First-principles data

With r²SCAN, we obtain for neutral interstitial Sc in ScPbIO6 (P312) (27 atoms per supercell) a largest shift of a host atom of 0.462 Å. Calculations on a neutral Nb-site vacancy (site 6 of 6) in Nb14RuPt (Cmmm) (32 atoms per supercell) with r²SCAN yield a density of states within about 0.4 eV of the Fermi level of 0.942 states/eV per atom. With HISS, we obtain for the (001) surface plane of CaPtGe (P2_1/c) (film thickness 3.5 Å) (remark: doubtful: it includes the strain energy of another functional's geometry) a surface energy of 1.3 J/m². Calculations on substitutional Te on the Sb site (site 3 of 4) in Al8PAs3Sb4 (R3m) (doped with 25% tellurium) with GGA-PBEsol yield a theoretical widest gap near the Fermi level of 0.395 eV and a theoretical gap between filled and empty levels of 0.000 eV.